Formula & Symmetry & System & Theory & Remark & Substitution energy [eV] \\
\hline
HfIn$_{6}$Zr$_{5}$ & Immm & Sc$_\text{Zr}$ (site 3 of 3), 1/15 substitution & PBEsol & - & -0.13 \\
ordered GaP$_{0.125}$As$_{0.875}$ & I$\bar{4}$2m & Sn$_\text{Ga}$ (next to 3 As and 1 P), 1/16 substitution & LDA & doubtful: it includes the strain energy of another functional's geometry & 1.28 \\
InVO4 & Cmcm & Al substituting for V, 1 in 6 & PBEsol & doubtful: two programs disagree under PBEsol & 4.17 \\
Al$_{2}$HgPo$_{4}$ & I$\bar{4}$ & Br$_\text{Po}$, 1/20 substitution & r2SCAN+D4 & doubtful: it includes the strain energy of another functional's geometry & -0.56 \\
AsSc$_{4}$Te$_{3}$ & I4/mmm & I$_\text{Te}$ (site 1 of 2), 1/12 substitution & vdW-DF3-opt2 & - & 0.77 \\
Cu$_{2}$Ti & P6/mmm & Zr$_\text{Ti}$, 1/9 substitution & PBEsol & - & 0.06 \\
Ca2Cu3InGa4 & P-4m2 & Pb substituting for In, 1 in 4 & SevenNet-0 (machine-learned potential) & - & 0.50 \\
zinc blende ZnO & - & As$_\text{O}$, 1/16 substitution & PBEsol & doubtful & 5.15 \\
Ge$_{6}$Si$_{5}$Sn & P2 & P$_\text{Ge}$ (next to 3 Si and 1 Sn), 1/12 substitution & SCAN & doubtful: it includes the strain energy of another functional's geometry & 0.39 \\
BaLaTe2 & R-3m & P substituting for Te, 1 in 14 & LDA & doubtful: it includes the strain energy of another functional's geometry & 0.47 \\
Cu$_{2}$Rb$_{2}$S$_{4}$Ti & P4$_{2}$/mcm & Cd$_\text{Cu}$, 1/8 substitution & MACE-MPA-0 (machine-learned potential) & - & 0.43 \\
niobium digermanide & P3$_{2}$12 & Pt$_\text{Ge}$, 1/18 substitution & PBEsol & - & 0.37 \\
ZrS3 & P21/m & Zn substituting for Zr, 1 in 8 & LDA & doubtful: it includes the strain energy of another functional's geometry & 5.76 \\
Ag$_{4}$Al$_{5}$Ca$_{2}$ & Fmmm & Zn$_\text{Al}$ (site 3 of 3), 1/15 substitution & PBEsol & - & 0.00 \\
θ-alumina & - & Rh$_\text{Al}$ (6-fold site), 1/24 substitution & HSE06 & - & 5.76 \\
La5CSe4 & I4 & P substituting for Se, 1 in 12 & PET-MAD-S 1.6 (machine-learned potential) & - & 0.68 \\
ordered Mg$_{0.25}$Hg$_{0.25}$Zn$_{0.5}$S & I$\bar{4}$2m & Sb$_\text{S}$, 1/16 substitution & r²SCAN & doubtful & 2.95 \\
Zr3TiSb2As2 & P3m1 & Y substituting for Zr (site 2 of 3), 1 in 12 & r2SCAN+SOC & doubtful: it includes the strain energy of another functional's geometry & -0.51 \\
Ga$_{3}$Sc$_{5}$ & C2/m & Al$_\text{Ga}$ (site 2 of 2), 1/12 substitution & vdW-DF-C09 & doubtful: it includes the strain energy of another functional's geometry & 0.68 \\
AsGaNi$_{5}$ & P4/mmm & Si$_\text{As}$, 1/4 substitution & PBEsol & - & -0.43 \\
Mn$_{2}$NiRh$_{9}$ & P4/mmm & Au$_\text{Ni}$, 1/4 substitution & MACE-MPA-0 (machine-learned potential) & - & 0.60 \\
CuLuSi & P6$_{3}$/mmc & Y$_\text{Lu}$, 1/8 substitution & SOGGA & doubtful: it includes the strain energy of another functional's geometry & -0.09 \\
ordered YIn$_{0.5}$Al$_{0.5}$N$_{2}$ & Pm & Si$_\text{Al}$, 1/4 substitution & HSE06 & doubtful: it includes the strain energy of another functional's geometry & 1.26 \\
titanium disilicide & C2/c & Be$_\text{Si}$ (12-fold site), 1/20 substitution & r²SCAN & - & -0.11 \\